Within PET-OMat-S (machine-learned potential), Pt substituting for Rh (site 1 of 2) in MoRh2 [Pnma] (1 in 16) is found to have a substitution energy of -0.2 eV.
Zn at the Ga position (ZnGa) (site 2 of 2) in Ga3AlAs2Sb2 [C2, No. 5] (1 in 12) was studied in PET-OMat-S+D3(BJ) (machine-learned potential), where its substitution energy equals 0.4 eV.